First-principles data

YAgSe2 (space group P212121), interstitial Ag; r²SCAN with HSE06 band edges; trap level E_t − E_v (+/0) 2.00 eV; trap depth E_c − E_t (+/0) 0.05 eV
Hf₃TiO₈ (space group I4̄2m), N-on-O substitution, site 8i at 0.22 0.22 0.41; r²SCAN with HSE06 band edges (remark: further charges may be stable); trap level E_t − E_v (3+/+) 1.73 eV; trap depth E_c − E_t (3+/+) 3.42 eV; trap level E_t − E_v (+/-) 2.09 eV; trap depth E_c − E_t (+/-) 3.07 eV
wurtzite cadmium telluride (space group P6₃mc), antisite Cd on the Te sublattice; r²SCAN+rVV10 with HSE06 band edges; trap level E_t − E_v (2+/+) 0.85 eV; trap depth E_c − E_t (2+/+) 0.76 eV; trap level E_t − E_v (+/0) 0.87 eV; trap depth E_c − E_t (+/0) 0.74 eV; trap level E_t − E_v (0/-) 1.45 eV; trap depth E_c − E_t (0/-) 0.16 eV
Cu₂Ga₂Se₃S (space group C2), antisite Cu on the Ga sublattice; hybrid DFT (HSE06); trap level E_t − E_v (-/2-) 0.80 eV; trap depth E_c − E_t (-/2-) 0.73 eV